1. chalcopyrite CuInS₂ [I-42d, no. 122]: rSCAN (remark: doubtful: the gap is so narrow that the bands may be inverted) hole mass (harmonic mean over directions) 0.170 m_e [experiment: hole mass = 1.3 m_e (roquesite, Hall effect)]
2. CaLa2S4 [I-42d], +1% biaxial strain in the (001) plane: vdW-DF2 hole mass (harmonic mean over directions) 0.829 m_e
3. O6 Pb1 Sc2 Sn1 [R32, no. 155]: r²SCAN hole mass (harmonic mean over directions) 3.164 m_e
4. Ga1 In2 P3 [P3m1, no. 156]: GLLB-SC hole mass (harmonic mean over directions) 0.203 m_e
5. MoSSe [P63mc]: GGA-PBE hole mass (harmonic mean over directions) 0.788 m_e
6. ordered Mg₀.₄Zn₀.₆O [Cm, no. 8], -1.5% equibiaxial strain in (001), other strain components zero: AM05 (remark: doubtful) hole mass (harmonic mean over directions) 0.745 m_e
7. Bi2 Mg1 O6 Ti1 [R3, no. 146], (0001)-plane biaxial strain: +1.6%: RPBE (remark: doubtful) hole mass (harmonic mean over directions) 1.382 m_e
8. CdZn3Se3Te [Pmm2], +1.8% shear strain between [010] and [100]: GGA-PBE hole mass (harmonic mean over directions) 0.193 m_e, energy relative to the unstrained cell 0.377 meV/atom, shear stress 0.255 GPa
9. ordered In₀.₂Al₀.₈Sb [R3m, no. 160]: GGA-PBEsol hole mass (harmonic mean over directions) 0.158 m_e
10. B5 In1 N6 [P-62m, no. 189]: revTPSS (remark: doubtful) hole mass (harmonic mean over directions) 0.734 m_e
11. marcasite-type RuP₂, uniaxial strain ε = +3% along [100]: TPSS hole mass (harmonic mean over directions) 0.250 m_e
12. Al2 As3 Ga1 [P3m1, no. 156]: GGA-PBEsol hole mass (harmonic mean over directions) 0.166 m_e
13. ordered Hf₀.₇₅Zr₀.₂₅Se₂ [C2/m, no. 12], +2% equibiaxial strain in (100), other strain components zero: GGA-PBE hole mass (harmonic mean over directions) 0.563 m_e
14. F2 Hf1 N2 Zr1 [P-4m2, no. 115]: GLLB-SC (remark: doubtful) hole mass (harmonic mean over directions) 1.524 m_e
15. Al1 Lu1 O8 Ta2 [P2, no. 3]: GGA-PBE hole mass (harmonic mean over directions) 1.905 m_e
16. Ge1 O6 Si1 Sn1 [Cc, no. 9]: r²SCAN (remark: doubtful) hole mass (harmonic mean over directions) 3.587 m_e
17. Sb2 Se3, two-dimensional (2D) nanosheet: GGA-PBEsol hole mass (harmonic mean over directions) 0.540 m_e
18. O6 Pb2 Sn1 Ti1 [P4/mmm, no. 123]: GGA-PBE (remark: doubtful) hole mass (harmonic mean over directions) 0.528 m_e
19. LiCa2LaTi4O12 [I4/mmm], at 8 GPa: PBE+U (remark: doubtful) hole mass (harmonic mean over directions) 1.855 m_e
20. Bi4 I1 O4 P1 [C2/m, no. 12]: GGA-PBE (remark: doubtful) hole mass (harmonic mean over directions) 0.600 m_e
21. tetragonal BaO₂, under +1.8% shear between [001] and [100]: LAK hole mass (harmonic mean over directions) 2.942 m_e, energy relative to the unstrained cell 0.493 meV/atom, shear stress 0.561 GPa
22. ordered Sn₀.₂₅Si₀.₇₅O₂ [C2, no. 5], uniaxial strain ε = +1.5% along [010]: GGA-PBEsol (remark: doubtful) hole mass (harmonic mean over directions) 4.481 m_e
23. Al1 Ga1 In3 P5 [Cm, no. 8]: revPBE+D3(BJ) hole mass (harmonic mean over directions) 0.188 m_e
24. BaPbZr2O6 [Pmm2], +3% uniaxial strain along [001]: rVV10 (remark: doubtful) hole mass (harmonic mean over directions) 1.652 m_e